Simulation summary

* rhombohedral Sn2Ge3Si3 (R3m): DFT-r2SCAN lattice constant a 4.108 Å, lattice constant c 40.42 Å, density 4.549 g/cm³, mean distance to the nearest neighbour 2.460 Å
* orthorhombic SnHfO4 (Cmmm), -1.5% biaxial strain in the (001) plane: DFT-r2SCAN lattice constant a 6.667 Å, lattice constant b 6.717 Å, lattice constant c 3.231 Å, density 8.291 g/cm³, mean distance to the nearest neighbour 2.046 Å, shortest distance from Sn to its first shell of neighbours 2.038 Å
* TaSnSe2 (P-6m2): DFT-r2SCAN lattice constant a 3.437 Å, lattice constant c 9.252 Å, density 8.028 g/cm³, mean distance to the nearest neighbour 2.682 Å, mean distance from Ta to its 6 nearest neighbours 2.589 Å
* Pb2Ti3O8 (C2/m), +0.5% biaxial strain in the (010) plane: DFT-r2SCAN lattice constant a 12.47 Å, lattice constant b 5.990 Å, lattice constant c 5.170 Å, density 6.265 g/cm³, mean distance to the nearest neighbour 2.000 Å, shortest distance from Pb to its first shell of neighbours 2.289 Å
* orthorhombic Al3N2P (Imm2), -1.6% biaxial strain in the (001) plane: DFT-r2SCAN lattice constant a 3.270 Å, lattice constant b 9.918 Å, lattice constant c 4.763 Å, density 3.009 g/cm³, mean distance to the nearest neighbour 1.966 Å, shortest distance from Al to its first shell of neighbours 1.905 Å
* triclinic InMnAgTe3 (P1), +1.5% biaxial strain in the (100) plane: DFT-r2SCAN lattice constant a 4.494 Å, lattice constant b 6.542 Å, lattice constant c 7.974 Å, density 5.444 g/cm³, mean distance to the nearest neighbour 2.753 Å, shortest distance from Ag to its first shell of neighbours 2.790 Å
* β-cristobalite-type GeO2 (I-42d): DFT-r2SCAN lattice constant a 5.057 Å, lattice constant c 7.534 Å, density 3.607 g/cm³; vs experiment: GeO2 (amorphous): density 3.64 g/cm³
* trigonal AlGaSeS (P3m1): r2SCAN+D3(BJ) lattice constant a 3.667 Å, lattice constant c 7.931 Å, density 3.735 g/cm³, mean distance to the nearest neighbour 2.383 Å, shortest distance from Se to its first shell of neighbours 2.439 Å, longest distance from Se to its first shell of neighbours 2.439 Å